With hybrid DFT (HSE06), we obtain for PtNiAl2 (Fm-3m, No. 225) a DOS within ~0.2 eV of E_F of 0.268 states/eV per atom and an average electron speed at the Fermi level of 11.27 10⁵ m/s. With MACE-MPA-0+D3(BJ) (machine-learned potential), we obtain for Hf2ZrS3Se3 (P3m1, No. 156) a C44 of 9.32 GPa and a ν (Hill average) of 0.209. With PET-OMat-S (machine-learned potential), we obtain for Lu8Si5C (I-4, No. 82) (on the lattice of Sc8Si5C) (remark: without LO-TO splitting) a maximum zone-center phonon frequency (no LO-TO splitting) of 434 1/cm. With r2SCAN+D3(BJ), we obtain for ordered Ta0.5Nb1.5Se (P4mm, No. 99) a volume of 18.7 A^3/atom.